DFT results

β-Si3N4(0001) with 6.0 NH2 and 6.0 NH per nm², band of the Si-N stretch of NH2 bonded to Hf and Si (4 modes per cell) at the reacting site before the step N-HfCl(NH2)2* + NH3 → N-Hf(NH2)3* + HCl (earlier: HfCl4 binds at N-H and loses Cl as HCl, then NH3 replaces the grafted group's Cl with NH2, releasing HCl (twice)), 1.5 nm² cell; r²SCAN+rVV10 (remark: such values missed their lab check in r2SCAN+rVV10; less sure, as it couples to atoms that were held); harmonic wavenumber of the band's lowest mode 770 cm-1; harmonic wavenumber of the band's highest mode 839 cm-1; harmonic wavenumber (as seen by a field normal to the surface) 816 cm-1; harmonic wavenumber (as seen by a field parallel to the surface) 806 cm-1
amorphous gallium-zinc oxide (1:5 Ga:Zn), O atom (bonded to 1 Ga and 3 Zn at 1.87 to 2.15 Å), defect-free, melt-quenched sample 5; LAK on r²SCAN geometries (remark: such values missed their lab check; a learned potential made the glass); quadrupole coupling C_Q of ¹⁷O 2.88 MHz
wurtzite GaN (P63mc), Be on Ga's site next to Mn on Ga's site, in its lowest form at each charge; HSE06 (remark: it may have changed its form; not checked against measurements); transition level above the valence band top at -2% biaxial strain in the (001) plane (+1/0) 0.924 eV
amorphous In-Ga-Zn oxide (In:Ga:Zn = 2:3:1), O atom (bonded to 1 In, 1 Ga and 1 Zn; 3.62 Å from the defect) at an O vacancy holding two H (charge +2; as one H on metal and a hydroxyl; the missing O was bonded to 2 In and 1 Ga; nearest metals Ga at 1.8 Å, In at 2.1 Å, In at 2.5 Å, Ga at 2.9 Å and Zn at 3.1 Å); r2SCAN (remark: not checked against measurements; a learned potential made the glass; without the cell's charged background, about 0.2 eV higher per unit of positive charge; with the core hole its sign may differ); initial-state O 1s binding-energy shift (relative to its element's mean in the defect-free film) -0.26 eV; initial-state O 1s binding-energy shift (relative to the same atom without the defect) 0.02 eV